First-principles data

- C16H16Ag2F6N2O6S4 (P-1): r2SCAN+rVV10 C–H nearest-neighbor distance 1.08 Å, C–F nearest-neighbor distance 1.34 Å, C–N nearest-neighbor distance 1.34 Å, O–S nearest-neighbor distance 1.45 Å, C–S nearest-neighbor distance 1.78 Å, Ag–N nearest-neighbor distance 2.23 Å
- Gd3TaO7 (C2221): r2SCAN meta-GGA Ta–O nearest-neighbor distance 1.93 Å, Gd–O nearest-neighbor distance 2.24 Å
- lanthanum carbide (LaC) (C2/m): r2SCAN+rVV10 minimum C–C interatomic distance 1.35 Å, La–C nearest-neighbor distance 2.46 Å
- CHf₂In MAX phase: r2SCAN meta-GGA Hf–C nearest-neighbor distance 2.27 Å, Hf–In nearest-neighbor distance 3.13 Å